Simulation summary

| Formula | Symmetry | Case | Method | Cell volume per atom [Å³/atom] |
|---|---|---|---|---|
| In2AlAs2Sb | P3m1 | at 3 GPa | rSCAN | 27.2 |